LDA predicts that monoclinic Ge1 Mg2 O8 Sn1 Zn2 [#12] (remark: doubtful: it includes the strain energy of another functional's geometry) has an energy of mixing from MgZnSnO4 and MgZnGeO4 in the Imma structure of 9.707 meV/atom.